Within r2SCAN+rVV10, BiSbF (#11) is found to have a ΔEf of -1.1 eV atom⁻¹.
Within DFT (PBEsol), Ba3Nb2Mo2O12 (#166) is found to have an elastic shear modulus of 114 GPa and a modulus of elasticity of 287 GPa.
RbKAuBi (#57) was studied in hybrid DFT (HSE06), where its calculated smallest direct band-gap energy Eg,dir equals 1.53 eV and its calculated band gap with SOC equals 1.36 eV.
Within r2SCAN+rVV10, NaPd2Pb (#225) is found to have a ρ_calc of 10.29 g/cm³, an energy above the convex hull of competing phases of 49 meV/atom, a cohesive energy Ec of 3.53 eV atom⁻¹ and a density of states at the Fermi energy of 0.41 per eV per atom.
Ba2NiThO6 (#166) was studied in DFT (r2SCAN), where its ΔEf equals -2.7 eV atom⁻¹.
Pd7Se2 (#14) was studied in PBEsol+DMFT at 600 K with a fixed double counting, paramagnetic, where its paramagnetic DMFT band gap equals 0.0 eV, its correlation-induced mass enhancement calculated with DMFT equals 1.08, its electronic specific heat coefficient γ per formula unit from dynamical mean-field theory equals 10.9 mJ/(mol K²), its maximum DMFT instantaneous local moment √⟨m_z²⟩ equals 0.72 μ_B and its DMFT long-time local moment along one axis in the paramagnetic state, maximum over sites equals 0.03 μ_B.
K5Hg3Sn2Bi (#36) was studied in r2SCAN+rVV10, where its ΔEf equals -0.3 eV atom⁻¹.
Li2NiMn2AlO8 (#12) was studied in r2SCAN+U, where its compression modulus equals 148 GPa.
Fe6GaB2 (#71) was studied in DFT (r2SCAN), where its mean atomic volume equals 10 A^3/atom.
Ca4TiSi4O14·5H2O (#1) was studied in r2SCAN+rVV10, where its magnetic moment per atom equals 0.0 μB/atom.
LaCdBiO (#129) was studied in DFT (r2SCAN), where its compression modulus equals 58 GPa.
Within r2SCAN+U, Ca3Mg2Fe(CO3)6 (#2) is found to have a mean atomic volume of 11 A^3/atom.